Simulation summary

With DD-PBE0 on HSE06 geometries, we obtain for Cl on O's site next to Si on Zr's site in monoclinic ZrO2 (space group P21/c) (charge 0, spin 1/2, on the O site with 3 Zr at a mean 2.09 Å, about C1 symmetry, nucleus: Zr with 6 O at 2.11 to 2.30 Å and 1 Cl at 2.54 Å, with the most spin) (remark: hardly checked against measurements for such a metal; this charge is never the stable one; much of the isotropic part may be the PAW potential's error; the isotropic part is numerically unsure by about 3 MHz; the orbital term is left out, and may be large; the isotropic part lacks core polarization) an isotropic ⁹¹Zr hyperfine coupling a of 58.4 MHz.